First-principles data

PET-OMat-S (machine-learned potential) gives VInMgCl<sub>6</sub>(11-20) surface in P312 (9.5 Å thick film) a surface energy per unit area of 0.14 J/m2.
r2SCAN meta-GGA predicts that Ir<sub>4</sub>Cr(001) surface in I4/m (3.8 Å thick film) (remark: doubtful) has a surface energy per unit area of 2.84 J/m2.
r2SCAN meta-GGA gives the (11-20) surface of YZrCu2Ga2 in P-6m2 (4.2 Å film) a surface energy per unit area of 1.69 J/m2.
r²SCAN+D3(BJ) predicts that Cu<sub>3</sub>Pd<sub>3</sub>Pt(0001) surface in R-3 (8.7 Å thick film) (remark: doubtful: it includes the strain energy of another functional's geometry) has a surface energy per unit area of 2.10 J/m2.
BEEF-vdW predicts that Ga<sub>3</sub>InCu(010) surface in P2<sub>1</sub>/m (5.8 Å thick film) (remark: doubtful: it includes the strain energy of another functional's geometry) has a surface energy per unit area of 0.54 J/m2.
r²SCAN+rVV10 predicts that MgSr<sub>2</sub>Sb<sub>2</sub>(110) surface in Cmc2<sub>1</sub> (9.2 Å thick film) (remark: doubtful: it includes the strain energy of another functional's geometry) has a surface energy per unit area of 0.93 J/m2.
DFT (PBEsol) predicts that the (110) surface of Ca2Ti2SnO8 in C2/m (15.8 Å film) has a surface energy per unit area of 0.89 J/m2.
SevenNet-0+D3(BJ) (machine-learned potential) predicts that the (010) surface of MgAg2SiSSe3 in Cm (12.2 Å film) has a surface energy per unit area of 0.62 J/m2.
MACE-MPA-0+D3(BJ) (machine-learned potential) predicts that orthorhombic perovskite SnCdO<sub>3</sub>(100) surface (8.4 Å thick film) has a surface energy per unit area of 1.48 J/m2.
r2SCAN meta-GGA gives CuYSrSe<sub>3</sub>(001) surface in P2<sub>1</sub>/m (8.7 Å thick film) a surface energy per unit area of 0.42 J/m2.
TM predicts that the (110) surface of RbAg3Te2 in C2/m (13.0 Å film) (remark: doubtful: it includes the strain energy of another functional's geometry) has a surface energy per unit area of 0.39 J/m2.
r2SCAN meta-GGA gives the (0001) surface of NiGeO3 in R-3 (4.5 Å film) a surface energy per unit area of 0.95 J/m2.
r²SCAN+SOC predicts that IrCuS<sub>2</sub>(11-20) surface in R-3m (14.3 Å thick film) has a surface energy per unit area of 1.06 J/m2.
N12-SX gives PbCs<sub>2</sub>F<sub>2</sub>Cl<sub>2</sub>(100) surface in I4/mmm (4.9 Å thick film) (remark: doubtful: it includes the strain energy of another functional's geometry) a surface energy per unit area of 0.14 J/m2.
DFT-LDA gives Cu<sub>3</sub>SbTe<sub>4</sub>(010) surface in Pmn2<sub>1</sub> (14.6 Å thick film) (remark: doubtful: it includes the strain energy of another functional's geometry) a surface energy per unit area of 0.37 J/m2.
r2SCAN meta-GGA gives HfMnSb<sub>2</sub>(10-10) surface in P-3m1 (3.4 Å thick film) (remark: doubtful: it includes the strain energy of another functional's geometry) a surface energy per unit area of 0.96 J/m2.